{"compound": "monoclinic HfO2", "space_group": "P21/c", "system": "Nb on Hf's site next to Si on Hf's site, net spin 1 μB at charge 0 and 2 μB at charge -1, in a metastable form at charge 0", "method": "DD-r2SCAN", "E(-/0) - E_VBM [eV]": 4.69, "E_CBM - E(-/0) [eV]": 1.89}